Calculated properties

## c-Si, Al–Au complex (Al_{Si}–Au_{Si}), charge +1, spin 1/2, about Cs symmetry, nucleus: Si with 3 Si at 2.33 to 2.37 Å and 1 Au at 2.45 Å, 4.12 Å from the atom with the most spin, mean of 2 alike
DD-PBE0 on HSE06 geometries results
remark: rough, as it's sensitive to the k-mesh; the isotropic part lacks core polarization
Si-29 contact hyperfine constant: -11.3 MHz
²⁹Si anisotropic hyperfine parameter b (with A∥ = a + 2b): -7.89 MHz